At the r²SCAN level, CsN2 (space group I4/mmm, No. 139) shows an atomic volume of 25.8 Å³/atom.